Computed values

| Crystal | Symmetry | Method | ρ(300 K) [μΩ-cm] |
|---|---|---|---|
| Ag3In | I4/mmm, tetragonal | DFT-PBEsol | 4.9 |